When Na4CdGe2Se6 in C2 is calculated with DFT (r2SCAN), the electric field gradient (EFG) Vzz at cadmium nuclei is -1.78 ×10²¹ V/m², the asymmetry parameter of the electric field gradient at Cd is 0.98, the electric field gradient (EFG) Vzz at germanium nuclei is -5.72 ×10²¹ V/m², the asymmetry parameter of the electric field gradient at Ge is 0.14, the absolute value of the nuclear quadrupole coupling constant of germanium is 27.1 MHz and the highest pure quadrupole resonance frequency of germanium is 4.51 MHz.
When RbLi6NbO6 in R-3m is calculated with DFT (r2SCAN), the electric field gradient (EFG) Vzz at oxygen nuclei is 0.93 ×10²¹ V/m², the asymmetry parameter of the electric field gradient at O is 0.52, the absolute value of the nuclear quadrupole coupling constant of oxygen is 0.575 MHz and the highest pure quadrupole resonance frequency of oxygen is 0.165 MHz.
We ran DFT (r2SCAN) on RhBO3 in R-3c and found that its electric field gradient (EFG) Vzz at rhodium nuclei is -0.54 ×10²¹ V/m², its asymmetry parameter of the electric field gradient at Rh is 0.00, its electric field gradient (EFG) Vzz at boron nuclei is 2.62 ×10²¹ V/m², its asymmetry parameter of the electric field gradient at B is 0.00, its absolute value of the nuclear quadrupole coupling constant of boron is 2.57 MHz and its highest pure quadrupole resonance frequency of boron is 1.29 MHz.
When Ba2In4Ga3Bi in P-4m2 is calculated with DFT (r2SCAN), the electric field gradient (EFG) Vzz at barium nuclei is -1.78 ×10²¹ V/m², the asymmetry parameter of the electric field gradient at Ba is 0.86, the absolute value of the nuclear quadrupole coupling constant of barium is 10.2 MHz, the highest pure quadrupole resonance frequency of barium is 5.69 MHz, the electric field gradient (EFG) Vzz at bismuth nuclei is -38.3 ×10²¹ V/m² and the asymmetry parameter of the electric field gradient at Bi is 0.00.
When Ba2SrSnO in Imma is calculated with r2SCAN+rVV10, the electric field gradient (EFG) Vzz at barium nuclei is -10.3 ×10²¹ V/m², the asymmetry parameter of the electric field gradient at Ba is 0.02, the absolute value of the nuclear quadrupole coupling constant of barium is 58.5 MHz, the highest pure quadrupole resonance frequency of barium is 29.3 MHz, the electric field gradient (EFG) Vzz at strontium nuclei is -7.72 ×10²¹ V/m² and the asymmetry parameter of the electric field gradient at Sr is 0.00.
When CaZn2P2 in P-3m1 is calculated with DFT (r2SCAN), the electric field gradient (EFG) Vzz at calcium nuclei is -0.073 ×10²¹ V/m², the asymmetry parameter of the electric field gradient at Ca is 0.00, the absolute value of the nuclear quadrupole coupling constant of calcium is 0.073 MHz, the highest pure quadrupole resonance frequency of calcium is 0.016 MHz, the electric field gradient (EFG) Vzz at zinc nuclei is 1.62 ×10²¹ V/m² and the asymmetry parameter of the electric field gradient at Zn is 0.00.
When Mg2RhZn in Cmcm is calculated with DFT (r2SCAN), the electric field gradient (EFG) Vzz at zinc nuclei is -13.0 ×10²¹ V/m², the asymmetry parameter of the electric field gradient at Zn is 0.11, the absolute value of the nuclear quadrupole coupling constant of zinc is 38.3 MHz and the highest pure quadrupole resonance frequency of zinc is 11.5 MHz.
When Ba2V2O5 in P4/mmm is calculated with r2SCAN+U, the electric field gradient (EFG) Vzz at vanadium nuclei is -2.68 ×10²¹ V/m², the asymmetry parameter of the electric field gradient at V is 0.00, the absolute value of the nuclear quadrupole coupling constant of vanadium is 3.37 MHz and the highest pure quadrupole resonance frequency of vanadium is 0.722 MHz.
We ran DFT (r2SCAN) on Ba2YbReO6 in Fm-3m and found that its electric field gradient (EFG) Vzz at barium nuclei is 1.57 ×10²¹ V/m², its asymmetry parameter of the electric field gradient at Ba is 0.01, its absolute value of the nuclear quadrupole coupling constant of barium is 8.96 MHz, its highest pure quadrupole resonance frequency of barium is 4.48 MHz, its electric field gradient (EFG) Vzz at oxygen nuclei is 3.24 ×10²¹ V/m² and its asymmetry parameter of the electric field gradient at O is 0.00.
We ran r2SCAN+U on AcNiIrO6 in P312 and found that its electric field gradient (EFG) Vzz at oxygen nuclei is -7.05 ×10²¹ V/m², its asymmetry parameter of the electric field gradient at O is 0.71, its absolute value of the nuclear quadrupole coupling constant of oxygen is 4.36 MHz and its highest pure quadrupole resonance frequency of oxygen is 1.21 MHz.
When Sc2V3Si4 in P21/c is calculated with DFT (r2SCAN), the electric field gradient (EFG) Vzz at scandium nuclei is -1.24 ×10²¹ V/m², the asymmetry parameter of the electric field gradient at Sc is 0.74, the absolute value of the nuclear quadrupole coupling constant of scandium is 6.59 MHz and the highest pure quadrupole resonance frequency of scandium is 1.33 MHz.
When PaPt2Al in P63/mmc is calculated with DFT (r2SCAN), the electric field gradient (EFG) Vzz at aluminum nuclei is 2.80 ×10²¹ V/m², the asymmetry parameter of the electric field gradient at Al is 0.00, the absolute value of the nuclear quadrupole coupling constant of aluminum is 9.94 MHz and the highest pure quadrupole resonance frequency of aluminum is 2.98 MHz.